Calculated properties

According to derived from AMSET without the carriers' screening of phonons (r2SCAN's bands fitted to HSE06's, with spin-orbit coupling), and from the phonons' Boltzmann equation (r2SCAN), Cu4Se4Ti in R3m (temperature: 300) has a figure of merit zT at 900 K and optimal electron doping, with κl scaled from its 300 K value of 1.31.
At the derived from AMSET without the carriers' screening of phonons (r2SCAN's bands fitted to HSE06's, with spin-orbit coupling), and from the phonons' Boltzmann equation (r2SCAN) level, NaMoO2 in P-1 (temperature: 300) shows a figure of merit zT at 900 K and optimal electron doping, with κl scaled from its 300 K value of 0.32.
At the derived from AMSET without the carriers' screening of phonons (r2SCAN's bands fitted to HSE06's, with spin-orbit coupling), and from the phonons' Boltzmann equation (r2SCAN) level, TlCuHfS3 in P21/m (temperature: 300) shows a figure of merit zT at 900 K and optimal electron doping, with κl scaled from its 300 K value of 0.92.
At the derived from AMSET without the carriers' screening of phonons (r2SCAN's bands fitted to HSE06's, with spin-orbit coupling), and from the phonons' Boltzmann equation (r2SCAN+rVV10) level, B1 strontium telluride shows a figure of merit zT at 900 K and optimal electron doping, with κl scaled from its 300 K value of 0.31.
According to derived from AMSET without the carriers' screening of phonons (r2SCAN's bands fitted to HSE06's, with spin-orbit coupling), and from the phonons' Boltzmann equation (r2SCAN+rVV10), Ag2MgSnTe4 in I-4 (temperature: 300) has a figure of merit zT at 900 K and optimal electron doping, with κl scaled from its 300 K value of 1.86.
According to derived from AMSET without the carriers' screening of phonons (r2SCAN's bands fitted to HSE06's, with spin-orbit coupling), and from the phonons' Boltzmann equation (r2SCAN+rVV10), Au3TaTe4 in P-43m (temperature: 300) has a figure of merit zT at 900 K and optimal electron doping, with κl scaled from its 300 K value of 2.05.
According to derived from AMSET without the carriers' screening of phonons (r2SCAN's bands fitted to HSE06's, with spin-orbit coupling), and from the phonons' Boltzmann equation (r2SCAN), Cd2Te3O8 in C2/c (temperature: 900, bands: hse06, carriers: electrons, doping: 19) has a figure of merit zT at 900 K and optimal electron doping, with κl scaled from its 300 K value of 0.26.
At the derived from AMSET without the carriers' screening of phonons (r2SCAN's bands fitted to HSE06's, with spin-orbit coupling), and from the phonons' Boltzmann equation (r2SCAN) level, Ba2C4N2Sr in P21/c (temperature: 300) shows a figure of merit zT at 900 K and optimal electron doping, with κl scaled from its 300 K value of 0.71.
According to derived from AMSET without the carriers' screening of phonons (r2SCAN's bands fitted to HSE06's, with spin-orbit coupling), and from the phonons' Boltzmann equation (r2SCAN), LiMoO2 in P-1 has a figure of merit zT at 900 K and optimal electron doping, with κl scaled from its 300 K value of 0.58.
According to derived from AMSET without the carriers' screening of phonons (r2SCAN's bands fitted to HSE06's, with spin-orbit coupling), and from the phonons' Boltzmann equation (r2SCAN+rVV10), gamma′-V2O5 in Pnma (temperature: 300) has a figure of merit zT at 900 K and optimal electron doping, with κl scaled from its 300 K value of 0.3.
According to derived from AMSET without the carriers' screening of phonons (r2SCAN's bands fitted to HSE06's, with spin-orbit coupling), and from the phonons' Boltzmann equation (r2SCAN), Na6LaSb3 in R-3m (temperature: 900, bands: hse06, carriers: electrons, doping: 19) has a figure of merit zT at 900 K and optimal electron doping, with κl scaled from its 300 K value of 1.62.
According to derived from AMSET without the carriers' screening of phonons (r2SCAN's bands fitted to HSE06's, with spin-orbit coupling), and from the phonons' Boltzmann equation (r2SCAN), scheelite-type lead tungstate in I41/a (temperature: 300) has a figure of merit zT at 900 K and optimal electron doping, with κl scaled from its 300 K value of 0.52.
At the derived from AMSET without the carriers' screening of phonons (r2SCAN's bands fitted to HSE06's, with spin-orbit coupling), and from the phonons' Boltzmann equation (r2SCAN) level, CuScTe2 in P3m1 (temperature: 300) shows a figure of merit zT at 900 K and optimal electron doping, with κl scaled from its 300 K value of 1.74.
At the derived from AMSET without the carriers' screening of phonons (r2SCAN's bands fitted to HSE06's, with spin-orbit coupling), and from the phonons' Boltzmann equation (r2SCAN+rVV10) level, BiGeInSnTe6 in P-3 (temperature: 900, bands: hse06, carriers: electrons, doping: 19) shows a figure of merit zT at 900 K and optimal electron doping, with κl scaled from its 300 K value of 1.46.
At the derived from AMSET without the carriers' screening of phonons (r2SCAN's bands fitted to HSE06's, with spin-orbit coupling), and from the phonons' Boltzmann equation (r2SCAN+rVV10) level, Cu3TaTe4 in P-43m (temperature: 300) shows a figure of merit zT at 900 K and optimal electron doping, with κl scaled from its 300 K value of 1.62.
According to derived from AMSET without the carriers' screening of phonons (r2SCAN's bands fitted to HSE06's, with spin-orbit coupling), and from the phonons' Boltzmann equation (r2SCAN), KBaBiUO7 in Imma (temperature: 300) has a figure of merit zT at 900 K and optimal electron doping, with κl scaled from its 300 K value of 0.42.